Calculated properties

crystal; system; theory; remark; result
amorphous In-Ga-Zn-O (In:Ga:Zn = 4:1:1); "O atom (bonded to 3 In and 1 Ga; to 3 In without the defect; 2.66 Å from the defect) at interstitial H (charge -1; as H on metal; nearest metals In at 1.8 Å, Zn at 2.1 Å, In at 2.6 Å, Zn at 2.8 Å and In at 3.0 Å)"; r²SCAN; "such values missed their lab check; a learned potential made the glass; usually not the lowest form at this charge"; "¹⁷O quadrupole coupling C_Q (eQV_zz/h) -1.32 MHz; asymmetry parameter of the nuclear quadrupole interaction 0.62"
amorphous In-Ga-Zn-O (In:Ga:Zn = 1:2:1); O atom (neighbours Ga at 1.89 Å (which has 4 O), Ga at 1.89 Å (4 O), Ga at 1.98 Å (5 O)), sample 3, generated by quenching, no defect introduced; HSE06 ΔSCF on r2SCAN geometries; "not checked against measurements; a learned potential made the glass"; core-electron binding energy shift ΔCEBE of O 1s from the O mean in the defect-free film 0.47 eV
amorphous In-Ga-Zn-O (In:Ga:Zn = 4:2:3); "O atom (bonded to 3 In and 1 Zn; 3.23 Å from the defect) at interstitial H (charge -1; as H on metal; nearest metals In at 1.8 Å, Zn at 1.8 Å, Ga at 2.8 Å, In at 2.9 Å and Zn at 3.0 Å)"; HSE06 on r2SCAN geometries; "such values missed their lab check; a learned potential made the glass; usually not the lowest form at this charge"; ¹⁷O quadrupole coupling C_Q (eQV_zz/h) 1.79 MHz
fragmentation of adsorbed SiHN(CH3)2 into N(CH3)2 and SiH adspecies on Si-terminated NbSi2(10-12); -; rev-vdW-DF2; not checked against measurements; reaction energy with each species adsorbed separately -0.43 eV
amorphous In-Ga-Zn-O (In:Ga:Zn = 3:1:2); "O atom (bonded to 3 In and 1 Zn; 3.45 Å from the defect) at an O vacancy (charge +2; the missing O was bonded to 2 In and 1 Zn; nearest metals Zn at 2.0 Å, In at 2.3 Å, In at 2.6 Å, Ga at 3.2 Å and Zn at 3.3 Å)"; r²SCAN; "such values missed their lab check; a learned potential made the glass"; "¹⁷O quadrupole coupling C_Q (eQV_zz/h) 4.31 MHz; asymmetry parameter of the nuclear quadrupole interaction 0.40"
a-HfO2 slab with 6.7 surface OH per nm²; "H2 adsorbed on a full inhibitor layer of butanethiol (bound by BuSH + OH* → C4H9S* + H2O; 3.3 per nm²), 1.19 nm² periodic slab, gas held at 10 Pa"; transition-state theory on r2SCAN+rVV10; "this method missed its lab check on layers' densities and losses; one patch of a glass that a learned potential made"; log10 of the equilibrium fractional coverage by the intact molecule at 250 °C, ignoring reactions -8.2
isolated neutral Sr–Rh atom pair; lowest-energy state found, classical scattering from the repulsive branch, as a function of c.m. collision energy; scalar-relativistic LDA; not checked against measurements; "momentum-transfer cross section at 100 eV 4.48 Å²; momentum-transfer cross section at 300 eV 2.99 Å²; momentum-transfer cross section at 1000 eV 1.72 Å²; momentum-transfer cross section at 3000 eV 0.897 Å²"
AlN(10-10) passivated with one NH2 group on every outermost Al and one H atom on every outermost N; band of the Al-N stretch of NH2 bonded to Al and Hf (one mode per cell) at the reacting site after the step N-H* + Hf(NEtMe)4 → N-Hf(NEtMe)3* + HNEtMe, lateral cell size 0.9 nm²; r2SCAN+rVV10; "not checked against measurements; noisy force constants; the product may have lower forms"; surface-normal component of the infrared intensity per cell 12 km/mol
gaseous SnClI; name: chloroiodotin; binary-encounter-Bethe (BEB) theory on Hartree-Fock orbitals with an ωB97M-V threshold; not checked against measurements; "total electron-impact ionization cross section at 70 eV 12.4 Å²; total electron-impact ionization cross section at 100 eV 11.3 Å²; total electron-impact ionization cross section at 200 eV 8.24 Å²; total electron-impact ionization cross section at 500 eV 4.51 Å²; total electron-impact ionization cross section at 1000 eV 2.66 Å²"
amorphous Ga2O3; O atom (bonded to 4 Ga at 1.94 to 2.30 Å), sample 1, generated by quenching, no defect introduced; r²SCAN; "such values missed their lab check; a learned potential made the glass"; "¹⁷O quadrupole coupling C_Q (eQV_zz/h) -3.56 MHz; asymmetry parameter of the nuclear quadrupole interaction 0.82"
a-SiO2 slab with 4.1 surface OH per nm²; reaction O-H* + SiH3(nBu) → O-SiH2(nBu)* + H2 (SiH3(nBu) = butylsilane), lateral cell area: 1.45 nm²; HSE06-D3(BJ)//r2SCAN+rVV10; "r2SCAN+rVV10 missed its lab check on barriers; one patch of a glass that a learned potential made; the slab has a lower form"; "activation barrier from the adsorbed state 1.62 eV; apparent barrier (transition state vs. separated reactants) 0.78 eV"
amorphous InGaZnO4 (cooled at 270 K/ps); "Zn atom (bonded to 4 O; 2.85 Å from the defect) at an O vacancy holding one H (charge +1; as H on metal; the missing O was bonded to 2 In and 1 Ga; nearest metals Ga at 1.9 Å, In at 2.3 Å, In at 2.6 Å, Zn at 2.8 Å and In at 3.1 Å)"; r²SCAN; "such values missed their lab check; a learned potential made the glass"; "QCC C_Q for Zn-67 24.0 MHz; asymmetry parameter of the nuclear quadrupole interaction 0.59"
SiCl3OCH(CH3)2(a) → CH3CH(CH3)O(a) + SiCl3(a) on the Si-terminated (111) surface of TiSi2 with the C54 structure; -; rev-vdW-DF2; "this method missed its lab check; only an estimate, as no saddle converged"; "activation energy from the adsorbed reactant 1.19 eV; apparent activation energy relative to the gas-phase reactant 0.61 eV"
O-loss channel forming TeF2⁻ in DEA to gaseous TeOF2; -; ωB97M-V//ωB97X-D3(BJ); not checked against measurements; 0 K thermochemical threshold energy 1.94 eV
isolated neutral P–Ta atom pair; lowest potential curve found, separated-atom asymptote set to zero; scalar-relativistic r2SCAN; "not checked against measurements; lacks spin-orbit coupling, which matters here"; "interaction energy at a separation of 0.9 Å 191.3 eV; interaction energy at a separation of 1 Å 120.2 eV; interaction energy at a separation of 1.1 Å 75.87 eV; interaction energy at a separation of 1.2 Å 48.00 eV; interaction energy at a separation of 1.3 Å 30.00 eV; interaction energy at a separation of 1.4 Å 18.36 eV"
OH-covered wurtzite CoO(0001) (5.7 bridging OH/nm²) as a model for the native oxide on Co; "reaction [C2H3O2]* + MoO2Cl2 → Cl* + [C2H3O2]MoO2Cl* at a full inhibitor layer of acetic acid (bound by AcOH + OH* → C2H3O2* + H2O; 5.7 per nm²), 1.40 nm² periodic slab, gas held at 10 Pa"; transition-state theory on r2SCAN+rVV10; "not checked against measurements; from a constrained structure, not a true saddle; in the adsorbed product the ligand only bridges to the surface; with estimated vibrations"; log10(k_−1/s⁻¹) for the reverse step at 400 °C 10.1
loss of Cl⁻ from Ga(SiCl3)Cl2 on gas-phase electron attachment to leave neutral Ga(SiCl3)Cl; -; r2SCAN-D4//ωB97X-D3(BJ); not checked against measurements; 0 K thermochemical threshold energy 0.58 eV
isolated neutral Cu–Ir atom pair; lowest-energy state found, classical scattering from the repulsive branch, as a function of c.m. collision energy; scalar-relativistic r2SCAN; not checked against measurements; "momentum-transfer cross section at 100 eV 4.26 Å²; momentum-transfer cross section at 300 eV 2.78 Å²; momentum-transfer cross section at 1000 eV 1.61 Å²; momentum-transfer cross section at 3000 eV 0.915 Å²"
surface reaction NH2NH_ads → NHNH_ads + H_ads on single-crystal Ru(0001); -; harmonic transition-state theory on RPBE//rev-vdW-DF2; -; "log10 of the forward rate coefficient in s⁻¹ at 200 °C 2.4; log10 of the forward rate coefficient in s⁻¹ at 300 °C 4.4; log10 of the forward rate coefficient in s⁻¹ at 400 °C 5.8; common logarithm of the rate constant of the back reaction in s⁻¹ per site, at 300 °C and unit coverages 3.2"
H-terminated 4H-SiC(0001) (one H per surface Si atom); Mo(CO)6 adsorbed, 0.98 nm² periodic slab, gas held at 10 Pa; transition-state theory on HSE06-D3(BJ)//r2SCAN+rVV10; "not checked against measurements; on the hexagonally stacked one of this polytype's two terraces"; log10 of the equilibrium fractional coverage by the intact molecule at 250 °C, ignoring reactions -9.2
electron-induced loss of a singly charged oxygen cation from gas-phase SiH3O leaving neutral SiH3 and 2 free electrons; parent molecule: siloxy radical; PBE0-D3(BJ)//ωB97X-D3(BJ); not checked against measurements; 0 K thermochemical threshold energy 18.31 eV
intrinsic SF on (111) in a disordered face-centred cubic Al0.917Cu0.083 alloy; local composition same as the bulk alloy (unsegregated); r²SCAN; this method missed its lab check; stacking fault energy 194 mJ/m²
homogeneous gas reaction in which ZnCl2 and AlI3 swap ligands to yield ZnClI and AlClI2; -; PW6B95-D3(BJ)//ωB97X-D3(BJ); not checked against measurements; H(products) − H(reactants) at 298 K -33.1 kJ mol⁻¹
amorphous In-Ga-Zn-O (In:Ga:Zn = 2:1:3); "Zn atom (neighbours O at 1.93, 2.09 and 2.12 Å; H at 1.62 Å; nearest metal Zn at 2.94 Å; 1.62 Å from the defect) at an O vacancy holding two H (charge 0; as two H on metals; the missing O was bonded to 1 In, 1 Ga and 2 Zn; nearest metals Ga at 1.9 Å, Zn at 2.1 Å, Zn at 2.1 Å, In at 2.4 Å and Zn at 3.3 Å)"; r2SCAN ΔSCF; "not checked against measurements; a learned potential made the glass"; core-electron binding energy shift ΔCEBE of Zn 2p from the Zn mean in the defect-free film 0.66 eV
gas-phase reaction Si(CH3)2(N(CH3)2)2 + SiF(OSiH3)3 → SiF(CH3)2(N(CH3)2) + Si(OSiH3)3(N(CH3)2); "second reactant: a molecular model of a fluoride; surface modeled: silica"; transition-state theory with Eckart tunneling on PW6B95-D3(BJ)//ωB97X-D3(BJ); not checked against measurements; "log₁₀ of the rate coefficient in cm³ molecule⁻¹ s⁻¹ at 100 °C in the high-pressure limit -27.1; log₁₀ of the rate coefficient in cm³ molecule⁻¹ s⁻¹ at 200 °C in the high-pressure limit -25.1; log₁₀ of the rate coefficient in cm³ molecule⁻¹ s⁻¹ at 300 °C in the high-pressure limit -23.8; log₁₀ of the rate coefficient in cm³ molecule⁻¹ s⁻¹ at 400 °C in the high-pressure limit -22.8"
gas-phase ion-pair formation e⁻ + SiMe(NMe2)2 → Si(NMe2)2⁺ + CH3⁻ + e⁻; -; CCSD(T)//ωB97X-D3(BJ); not checked against measurements; 0 K thermochemical threshold energy 9.17 eV
MoF5(OH)⁻ (aq); octahedral, spin multiplicity 2; ωB97M-V/SMD//B3LYP-D4 with no outer waters; -; "lowest Mo–F Wiberg bond index 0.58; maximum Mo–F Wiberg bond index 0.64; WBI of the Mo–O(hydroxide) bond 1.16"
scission of CH3N* into CH3* and N* on the (011) face of PtSi terminated by Si (axes b < a < c); -; harmonic transition-state theory on optB88-vdW//rev-vdW-DF2; "the same calculation in rev-vdW-DF2 missed its lab check on barriers; the surface itself rearranges"; "log10 of the forward rate coefficient in s⁻¹ at 200 °C -11.8; log10 of the forward rate coefficient in s⁻¹ at 300 °C -7.5; log10 of the forward rate coefficient in s⁻¹ at 400 °C -4.4; common logarithm of the rate constant of the back reaction in s⁻¹ per site, at 300 °C and unit coverages -8.7"
polar orthorhombic HfO2 (space group Pca2_1) with 6.25% of the cations replaced by In and 6.25% by Ta; stress-free, single Hf28In2Ta2O64 special quasirandom structure, collective polarization reversal through the Pbcm intermediate with oxygen crossing the cation planes; r2SCAN+rVV10; not checked against measurements; "energy barrier for polarization reversal 161.5 meV per formula unit; energy of the polarization-reversed state with respect to the starting state, for a fixed dopant arrangement 0.7 meV per formula unit; spontaneous polarisation along c, taken as half the switched charge 68.3 μC cm⁻²"
water-solvated [AuCl3(H2O)] complex; SP-4 geometry, singlet spin state; ωB97M-V/SMD//B3LYP-D4 with no outer waters; -; "highest occupied MO energy -10.664 eV; LUMO level (possibly a diffuse orbital) -2.489 eV; ΔE_solv (continuum model) -72.8 kJ mol⁻¹; dipole moment 8.38 D"
amorphous In-Zn oxide (In:Zn = 2:1); "H atom (of a hydroxyl; nearest O at 0.984 and 1.92 Å; its O has In at 2.16 Å (which has 6 O), In at 2.30 Å (6 O)) at interstitial H (charge -1; as a hydroxyl; nearest metals Zn at 2.2 Å, In at 2.6 Å, Zn at 2.9 Å, In at 3.1 Å and In at 3.1 Å)"; LAK on r2SCAN geometries; "such values missed their lab check, which had only other elements; a learned potential made the glass; the structure isn't a minimum in HSE06; it may ionize in a larger cell; metals trap two of the electrons, and in HSE06 such forms are almost never as stable as charge +1; includes a lasting rearrangement of the glass"; "C_Q(²H) 0.236 MHz; asymmetry parameter of the nuclear quadrupole interaction 0.07"
insertion NbCl5(g) + SiF2(g) → Nb(SiClF2)Cl4(g); -; CCSD(T)//ωB97X-D3(BJ); the same calculation in ωB97M-V missed its lab check on transition metals' reaction enthalpies; H(products) − H(reactants) at 298 K -132.5 kJ mol⁻¹